Q: What does r²SCAN+rVV10 give for polar orthorhombic Hf0.5Zr0.5O2 (space group Pca2_1) with 6.25% of the cations replaced by Y and 6.25% by Ta (stress-free, one Hf14Zr14Y2Ta2O64 SQS, most favourable unconstrained ferroelectric reversal path identified in a cell of 32 f.u.)?
A: The V/N_cation at the transition state is 33.75 Å^3 and the theoretical band-gap energy (at the transition state) is 4.37 eV.

Q: What does r2SCAN give for Li-P co-doped wurtzite GaN with 12.5% Li and 12.5% P on the cation sites (no applied stress, one SQS realization with cell contents Ga36Li6P6N48) (remark: not checked against measurements)?
A: The longitudinal wave velocity along the c axis at constant electric displacement is 7.53 km/s.

Q: What does r2SCAN give for a Zn atom (bonded to 4 O; 3.52 Å from the defect) at an O vacancy holding one H (charge +1; as H on metal; the missing O was bonded to 1 In, 1 Ga and 1 Zn; nearest metals Ga at 2.0 Å, Zn at 2.0 Å, In at 2.5 Å, Zn at 3.2 Å and In at 3.4 Å) in amorphous InGaZnO4 (remark: such values missed their lab check; a learned potential made the glass)?
A: The C_Q(⁶⁷Zn) is 26.3 MHz and the quadrupole asymmetry parameter η is 0.53.

Task: estimate the r²SCAN+rVV10 on rescaled PBEsol geometries result for the {100}-microfaceted close-packed step (A step) on the (111) surface of copper (space group No. 225) (obtained from the unreconstructed stepped (223) surface with single-layer steps and 10.2 Å terraces) (remark: such dipoles came out smaller than the few measured ones).
Answer: step dipole moment per repeat unit (positive when it reduces the work function) 0.135 D

Q: What does r2SCAN give for the P_C-N_i complex in 4H-silicon carbide (space group No. 186) (4H polytype, charge 0, C1 symmetry, local vibrational mode: the highest of 2 found about its light atoms, an asymmetric C-N-Si stretch)?
A: The Δω_harm (¹⁴N → ¹⁵N at the defect N) is -28.1 cm-1 and the ¹²C→¹³C isotope shift of the harmonic frequency for one C atom 1.43 Å from the defect's N is -13.0 cm-1.

Q: What does CCSD(T)//ωB97X-D3(BJ) give for the reaction RuBr2(CO)2(g) → RuBr(CO)2(g) + Br(g) (remark: not checked against measurements)?
A: The bond dissociation energy (BDE) at 0 K is 2.45 eV.

Task: estimate the r²SCAN with HSE06 band edges + a polaron self-interaction correction result for the La_Al defect in α-alumina (optimal growth conditions for doping, La at -1.62 eV and Al at -0.1 eV on a chemical-potential scale where the pure elements are 0) (remark: not converged with the cell's size; not checked against measurements).
Answer: ΔE_f(q = +1) with the Fermi energy at the VBM 3.47 eV

Task: estimate the ωB97M-V//ωB97X-D3(BJ) result for gaseous MoOS⁻ (quartet, anion of: oxosulfidomolybdenum) (remark: the doublet is spin-contaminated, so the true gap may differ much).
Answer: electronic energy of the doublet relative to the quartet 0.50 eV

Task: estimate the LAK on r²SCAN geometries result for an O atom (bonded to 4 Zn; 3.04 Å from the defect) at an O vacancy holding one H (charge +1; as H on metal; the missing O was bonded to 2 In and 2 Zn; nearest metals Zn at 1.8 Å, In at 2.1 Å, In at 2.3 Å, Zn at 2.5 Å and In at 3.1 Å) in amorphous 1:1:2 indium-gallium-zinc oxide (remark: such values missed their lab check; a learned potential made the glass).
Answer: NQCC C_Q for ¹⁷O -1.99 MHz

Q: What does ωB97M-V//PBE0-D3(BJ) give for the gas-phase reaction GeF2 → GeF + F?
A: The bond dissociation enthalpy, ΔH_298 is 548.2 kJ/mol, the Gibbs energy change on reaction at 298 K and 1 bar is 512 kJ/mol, the Gibbs energy change on reaction at 500 K and 1 bar is 487 kJ/mol and the Gibbs energy change on reaction at 700 K and 1 bar is 461 kJ/mol.

Q: What does TASK on r²SCAN geometries give for F-43m GaAs containing 3.4×10²⁰ cm⁻³ of Be_Ga defects (1.56% of Ga sites) (periodic charge-neutral doping, pristine r2SCAN lattice constants, SOC not included) (remark: the same calculation in HSE06 missed its lab check)?
A: The increase in the optical gap ΔE_g,opt (undoped host, rigid bands, equal hole density) is 0.284 eV, the rigid-band m*_opt of the dopant-free host at matched hole concentration is 0.385 m_e and the bare plasma energy for the same number of holes in the rigid bands of the undoped host is 1.11 eV.

Q: What does r2SCAN give for Co_Ru at the (111) intrinsic stacking fault in ruthenium (space group No. 225) (remark: not checked against measurements)?
A: The E_seg at the site nearest the fault plane, negative for binding is 0.098 eV and the minimum segregation energy among sites near the fault, negative if attractive is -0.026 eV.

Q: What does HSE06-D3(BJ)//r²SCAN+rVV10 give for the reaction O-Hf(NEtMe)3* → O-Hf(NEtMe)(NMeCHMe)* + HNEtMe (hydrogen transfer between ligands; following O-H* + Hf(NEtMe)4 → O-Hf(NEtMe)3* + HNEtMe; the grafted Hf is bonded to one O and one OH of the surface) on hydroxylated (101) surface of α-cristobalite SiO2, 4.9 OH nm⁻², all single silanols (1.63 nm² slab cell) (remark: not checked against measurements)?
A: The reaction energy to the separated products at the best site found is 2.28 eV.

Q: What does ωB97M-V//ωB97X-D3(BJ) give for the gas-phase dissociative electron attachment e⁻ + Si(iBu)F2 → Si(iBu)F⁻ + F (remark: not checked against measurements)?
A: The thermochemical threshold at 0 K is 4.67 eV.

Task: estimate the PBE0-D3(BJ)/SMD//B3LYP-D4 result for the aqueous cleavage of the Si-O bond of SiH(SiH3)2-OH (a cluster model of silicon) by F⁻ (microsolvated by 3 extra waters, 1 mol/L etchant, associative route) (remark: this method missed its lab check).
Answer: Gibbs free energy of the reactant complex relative to the separated reactants at 25 °C 18.2 kJ/mol, ΔG of TS1 for Si-F bond formation at 25 °C with respect to the separate reactants 49.7 kJ/mol, Gibbs energy of the addition intermediate at 25 °C measured from the isolated reactants 38.8 kJ/mol, Gibbs energy change from the separated reactants to transition state 2 (Si–O bond scission accompanied by 2 hydrogen transfers) at 25 °C 84.2 kJ/mol and G_rel of the product complex (25 °C, reference: infinitely separated reactants) 39.5 kJ/mol

Q: What does r²SCAN+rVV10 give for BuOH adsorbed on bare α-MoO3(010) (molecularly adsorbed at 0.77 per nm²)?
A: The adsorption energy, negative when adsorption is favourable is -0.54 eV.

Task: estimate the r2SCAN result for an O atom (bonded to 2 In and 2 Zn; 2.76 Å from the defect) at an O vacancy (charge +2; the missing O was bonded to 1 In and 2 Zn; nearest metals In at 2.3 Å, Zn at 2.6 Å, Zn at 2.9 Å, Zn at 2.9 Å and Zn at 3.1 Å) in amorphous 1:3:6 indium-gallium-zinc oxide (remark: such values missed their lab check; a learned potential made the glass).
Answer: NQCC C_Q for ¹⁷O -4.36 MHz and quadrupole asymmetry parameter η 0.46

Q: What does ωB97M-V//ωB97X-D3(BJ) give for gaseous Co(CO)4 (name: tetracarbonylcobalt)?
A: The ionisation energy (vertical) is 7.90 eV.

Task: estimate the transition-state theory on optB88-vdW//r²SCAN+rVV10 result for the reaction Mo(NMe2)4 → C8H23MoN4* + H* (by C-H scission; Mo(NMe2)4 = tetrakis(dimethylamido)molybdenum) at a full inhibitor layer of bis(dimethylamino)dimethylsilane (bound by SiMe2(NMe2)2 → SiC6H17N2* + ½ H2; 2.0 per nm²) on clean molybdenum (110) surface (1.54 nm² supercell, gas pressure 10 Pa) (remark: not checked against measurements; a product has no bond to the surface, and might desorb; the inhibitors move aside, over an unknown barrier; with estimated vibrations).
Answer: log10 of the back-reaction rate constant in s⁻¹ at 250 °C 2.3

Q: What does ωB97X-D3(BJ) give for gaseous WHF5⁻ (doublet, anion of: pentafluorohydridotungsten)?
A: The zero-point energy correction is 0.465 eV, the ω_min (harmonic) is 16 cm-1 and the largest harmonic wavenumber is 1893 cm-1.

Q: What does HSE06 + Boltzmann transport with a constant relaxation time give for anti-post-perovskite V3PN (r2SCAN-relaxed structure, a < c < b) (remark: the same calculation in r2SCAN missed its lab check on Hall coefficients for a constant mean free path)?
A: The low-field Hall coefficient R_0 for H ∥ a at T = 295 K is -2.50 ×10⁻¹⁰ m³/C, the ordinary R_H at 295 K (H ∥ b, low-field limit, negative if electron-like) is -4.45 ×10⁻¹⁰ m³/C, the low-field ordinary Hall coefficient R_H at 295 K for B ∥ c is -5.47 ×10⁻¹⁰ m³/C and the direction-averaged ordinary low-field Hall coefficient R_H at 295 K (negative for electrons) is -4.14 ×10⁻¹⁰ m³/C.

Task: estimate the r2SCAN result for the Ge_Si defect in cobalt disilicide (space group No. 225).
Answer: relaxation volume V_rel calculated with a supercell of 192 lattice sites 2.9 Å^3, d_min(defect–Co) 2.34 Å and Bader charge on the Ge point-defect atom 0.20 e

Q: What does HSE06 on r²SCAN geometries give for a Ga atom (bonded to 4 O; 3.48 Å from the defect) at interstitial H (charge -1; as H on metal; nearest metals In at 1.8 Å, In at 2.2 Å, Ga at 2.3 Å, In at 2.6 Å and Ga at 3.5 Å) in amorphous In-Ga oxide (In:Ga = 2:1) (remark: such values missed their lab check; a learned potential made the glass; usually not the lowest form at this charge)?
A: The quadrupole interaction constant C_Q of the ⁷¹Ga nucleus is 17.3 MHz.

Q: What does r²SCAN+rVV10//rev-vdW-DF2 give for the CH2CHCH2 adlayer on the Si-terminated NiSi2(111) surface (simulation cell of 1.15 nm² in the surface plane) (remark: not checked against measurements)?
A: The adlayer formation energy per adsorbate at 0.9/nm², with gaseous CH4 and H2 as reference states is 2.49 eV, the adlayer formation energy per adsorbate at 1.7/nm², with gaseous CH4 and H2 as reference states is 2.55 eV and the adlayer formation energy per adsorbate at 7.8/nm², with gaseous CH4 and H2 as reference states is 3.13 eV.

Q: What does ωB97M-V//ωB97X-D3(BJ) give for the gas-phase dissociation ZnFCl⁺ → ZnF⁺ + Cl (remark: not checked against measurements)?
A: The reaction energy for dissociation at 0 K is 1.77 eV.

Task: estimate the optB88-vdW//rev-vdW-DF2 result for the reaction CH3CH(CH2)NC(CH3)O* + O* → CH3CH(CH)NC(CH3)O* + OH* on the Co(0001) surface (remark: not checked against measurements).
Answer: ΔE of reaction with adsorbates at infinite separation 0.22 eV

Q: What does RPBE//rev-vdW-DF2 give for SiH adsorbed on Si-terminated ZrSi2(021) (axes c < a < b) (remark: the same calculation in rev-vdW-DF2 missed its lab check)?
A: The formation energy referenced to gas-phase SiH4 and H2 is -0.48 eV.

Q: What does r²SCAN + dilute-defect thermodynamics with r²SCAN vibrations give for interstitial Al in Re2Al (space group I4/mmm) (Al-Re dumbbell on Re's site, lowest such form found) (remark: not checked against measurements)?
A: The lg c_d at thermal equilibrium, 400 °C, stoichiometric material, c_d per lattice site is -54.3, the base-10 logarithm of the equilibrium number of defects per lattice site at 400 °C in off-stoichiometric material with 0.2 at.% excess aluminum is -49.5 and the base-10 logarithm of the equilibrium number of defects per lattice site at 400 °C in off-stoichiometric material with 0.2 at.% excess rhenium is -59.2.

Q: What does detailed balance with unit sticking on optB88-vdW//rev-vdW-DF2 give for cyclo[CH2CH2CH2CH2CH2CH2CHCH] adsorbed on Si-terminated PtSi(011) (axes b < a < c) (remark: the same calculation in rev-vdW-DF2 missed its lab check on binding energies)?
A: The log10 of the rate constant for desorption in s⁻¹ at 200 °C is -1.0, the log10 of the rate constant for desorption in s⁻¹ at 300 °C is 2.4 and the log10 of the rate constant for desorption in s⁻¹ at 400 °C is 4.7.

Q: What does r²SCAN + spin-orbit coupling + Boltzmann transport with a constant mean free path give for Sn4Ni3 (space group No. 12) (r²SCAN geometry, b < c < a setting) (remark: the same calculation in r2SCAN missed its lab check; so anisotropic that a polycrystal's value can lie far from the mean)?
A: The direction-averaged ordinary low-field Hall coefficient R_H at 295 K (negative for electrons) is 3.46 ×10⁻¹⁰ m³/C.

Q: What does r²SCAN+rVV10 give for the 8-formula-unit SrTiO3 perovskite supercell with 4 Ca substituted for Sr (0% biaxially strained (111) film, modeled by one quasi-random P1 supercell) (remark: not checked against measurements)?
A: The O contribution to the valence band maximum is 0.98 and the CBM Ti fraction is 0.94.

Q: What does r²SCAN-D4//ωB97X-D3(BJ) give for the NH3⁺ + SbCl3 + 2e⁻ fragmentation channel of gas-phase SbCl3(NH3) under electron impact (remark: not checked against measurements)?
A: The thermochemical threshold at 0 K is 10.36 eV.